Crystal  Symmetry  System  Functional  Remark  Result  observed
IrCo  -  (010) film, about 8 Å thick ({0001} on the underlying hexagonal axes)  HSE06  -  calculated electronic band gap 0.00 eV  -
rutile TiO2  P4_2/mnm, No. 136  (001) surface, film thickness 7.4 Å  r²SCAN+rVV10  -  EA 4.09 eV  TiO2 (rutile, P42/mnm): electron affinity 4 eV
intermetallic Zr3Co2PdAl3  P-62m, No. 189  (10-10) surface, film thickness 6.0 Å  LDA  doubtful: it includes the strain energy of another functional's geometry  surface formation energy 2.37 J/m²  -
Y4BiTe3 (yttrium bismuth telluride)  I4/mmm, No. 139  -  r2SCAN  -  electronic density of states near the Fermi level (within about 0.4 eV) 0.513 states/eV per atom  -
ordered Mg0.25Cd0.75Te  P-43m, No. 215  -  MACE-MPA-0+D3(BJ) (machine-learned potential)  -  shear modulus (VRH average) 10.81 GPa; polycrystalline Young's modulus (Hill) 29.64 GPa; single-crystal elastic constant C11 45.62 GPa; single-crystal elastic constant C12 34.82 GPa; single-crystal elastic constant C44 17.14 GPa; Hill-averaged Poisson ratio 0.371  -
PtPb2  I4/mcm  (100) surface, 13.9 Å film  HSE06  -  calculated electronic band gap 0.00 eV  -
ordered Hf0.4Zr0.6Se2  C2/m, No. 12  2D form, 2 layers thick  r²SCAN+D3(BJ)-ATM  -  ionization potential (IP) 5.92 eV  -
ScAgZrSe4  Imma  N substituting for Se (next to 1 Ag, 2 Sc and 1 Zr), 1 in 32  PBEsol  -  substitution energy E_sub 1.02 eV  -
intermetallic PdNi2Al3  P4/mmm, No. 123  (101) surface, film thickness 11.1 Å  r²SCAN-L  -  electronic density of states near the Fermi level (within about 0.2 eV) 0.469 states/eV per atom  -
AlLaB2O6  R-3, No. 148  substitutional Y on the La site (Y_La), site fraction 1/4  r2SCAN  -  a-axis length 4.776 Å; cell length c 15.73 Å; ⟨d⟩ from the doped site to its 6 NNs 2.350 Å; volume change per atom -1.797 %  -
Zr4ZnSb (zirconium zinc antimonide)  P4/mcc, No. 124  -  PBEsol  -  electronic density of states near the Fermi level (within about 0.4 eV) 0.892 states/eV per atom; shear modulus (VRH average) 60.22 GPa; polycrystalline Young's modulus (Hill) 153.4 GPa; single-crystal elastic constant C11 170.8 GPa; single-crystal elastic constant C12 79.67 GPa; single-crystal elastic constant C13 81.27 GPa  -
Ag2Cr2O7 (silver chromium oxide)  C2/m, No. 12  substitutional Nb on the Cr site (Nb_Cr), site fraction 1/6  r²SCAN+rVV10  -  substitution energy E_sub -1.74 eV  -